[DFT (PBE)] GaAl4P3As2 (Imm2), (100) surface, 5.9 Å film: ⟨dNN⟩ = 2.382 angstrom, height difference between the highest and lowest nuclei in the film = 4.490 angstrom, shortest interatomic distance = 2.335 angstrom
[DFT (PBE)] TaNbW2S8, sheet: ⟨dNN⟩ = 2.434 angstrom, thickness between the outermost atoms = 3.139 angstrom, a = 6.550 angstrom, unit cell dimension b = 11.36 angstrom, average distance from Nb to its 6 nearest neighbors = 2.470 angstrom, average distance from Ta to its 6 nearest neighbors = 2.463 angstrom
[DFT (PBE)] L12 MnPt3(111) surface (Pm-3m), 11.3 Å thick film: ⟨dNN⟩ = 2.745 angstrom, height difference between the highest and lowest nuclei in the film = 9.102 angstrom, shortest interatomic distance = 2.721 angstrom
[rev-vdW-DF2] SnHfO3 (R-3), isolated sheet, 2-layer: ⟨dNN⟩ = 2.102 angstrom, thickness between the outermost atoms = 11.31 angstrom, average interlayer distance d = 6.887 angstrom
[DFT (r2SCAN)] MgSc2GeO6(010) surface (P2_1/c), 10.6 Å thick film: ⟨dNN⟩ = 1.917 angstrom, height difference between the highest and lowest nuclei in the film = 9.740 angstrom, shortest interatomic distance = 1.788 angstrom
[DFT (PBEsol)] ordered CuGa0.5In0.5O2(11-20) surface (P-3m1), 7.8 Å thick film: ⟨dNN⟩ = 1.883 angstrom, height difference between the highest and lowest nuclei in the film = 6.614 angstrom, shortest interatomic distance = 1.815 angstrom
[DFT (PBE)] Fe2Ni3(001) surface (Immm), 6.3 Å thick film: ⟨dNN⟩ = 2.445 angstrom, height difference between the highest and lowest nuclei in the film = 4.902 angstrom, shortest interatomic distance = 2.444 angstrom
[PBE+D3(BJ)] 2H-TaS2, isolated sheet, 3-layer: ⟨dNN⟩ = 2.468 angstrom, thickness between the outermost atoms = 15.18 angstrom, average interlayer distance d = 6.022 angstrom
[DFT (PBEsol)] wurtzite HgTe (P63mc), (10-10) surface, 12.0 Å film: ⟨dNN⟩ = 2.773 angstrom, height difference between the highest and lowest nuclei in the film = 9.796 angstrom, shortest interatomic distance = 2.711 angstrom
[DFT (PBEsol)] TiSi (Cmmm), (010) surface, 4.1 Å film: ⟨dNN⟩ = 2.600 angstrom, height difference between the highest and lowest nuclei in the film = 2.079 angstrom, shortest interatomic distance = 2.580 angstrom
[PBE+D3(BJ)] 1T-HfSe2, isolated sheet, 3-layer: ⟨dNN⟩ = 2.668 angstrom, thickness between the outermost atoms = 15.35 angstrom, average interlayer distance d = 6.089 angstrom
[DFT (PBEsol)] Zr3Cl2F4, isolated sheet: ⟨dNN⟩ = 2.310 angstrom, thickness between the outermost atoms = 3.693 angstrom, a = 5.419 angstrom, average distance from Cl to its 3 nearest neighbors = 2.587 angstrom, average distance from F to its 3 nearest neighbors = 2.233 angstrom
[DFT (PBE)] Pt2GeSi (Pmn21), (100) surface, 3.7 Å film: ⟨dNN⟩ = 2.455 angstrom, height difference between the highest and lowest nuclei in the film = 2.995 angstrom, shortest interatomic distance = 2.415 angstrom
[DFT (PBE)] MoAl5(10-10) surface (P6_322), 8.5 Å thick film: ⟨dNN⟩ = 2.677 angstrom, height difference between the highest and lowest nuclei in the film = 7.140 angstrom, shortest interatomic distance = 2.609 angstrom
[DFT (PBE)] TiNbSi2(100) surface (Immm), 3.6 Å thick film: ⟨dNN⟩ = 2.541 angstrom, height difference between the highest and lowest nuclei in the film = 1.934 angstrom, shortest interatomic distance = 2.532 angstrom
[DFT (PBE)] cubic GaSb(110) surface, 4.4 Å thick film: ⟨dNN⟩ = 2.647 angstrom, height difference between the highest and lowest nuclei in the film = 2.788 angstrom, shortest interatomic distance = 2.647 angstrom
[DFT (PBE)] orthorhombic BaI2(001) surface, 5.4 Å thick film: ⟨dNN⟩ = 3.485 angstrom, height difference between the highest and lowest nuclei in the film = 3.421 angstrom, shortest interatomic distance = 3.485 angstrom
[DFT (PBEsol)] ordered Mg0.5Hg0.5O(11-20) surface (P3m1), 10.1 Å thick film: ⟨dNN⟩ = 1.992 angstrom, height difference between the highest and lowest nuclei in the film = 8.845 angstrom, shortest interatomic distance = 1.932 angstrom
[DFT (PBEsol)] ScCu2PS2(100) surface (I4/mmm), 3.7 Å thick film: ⟨dNN⟩ = 2.267 angstrom, height difference between the highest and lowest nuclei in the film = 3.921 angstrom, shortest interatomic distance = 2.155 angstrom
[DFT (PBE)] RuFe2Ni (P4/mmm), (110) surface, 4.2 Å film: ⟨dNN⟩ = 2.449 angstrom, height difference between the highest and lowest nuclei in the film = 2.335 angstrom, shortest interatomic distance = 2.436 angstrom
[DFT (PBE)] Y3In2N5(11-20) surface (R-3m), 5.2 Å thick film: ⟨dNN⟩ = 2.194 angstrom, height difference between the highest and lowest nuclei in the film = 3.363 angstrom, shortest interatomic distance = 2.117 angstrom
[rev-vdW-DF2] ordered PdTe0.5Se1.5 (P2_1), isolated sheet, 1 layer thick: ⟨dNN⟩ = 2.475 angstrom, thickness between the outermost atoms = 1.788 angstrom, a = 5.752 angstrom, unit cell dimension b = 6.001 angstrom
[rev-vdW-DF2] BAs (P63/mmc), sheet, 3 layers: ⟨dNN⟩ = 1.956 angstrom, thickness between the outermost atoms = 7.320 angstrom, average interlayer distance d = 3.656 angstrom
[rev-vdW-DF2] Tl4O3 (P21/m), sheet, 1 layer: ⟨dNN⟩ = 2.375 angstrom, thickness between the outermost atoms = 7.564 angstrom, a = 3.524 angstrom, unit cell dimension b = 7.664 angstrom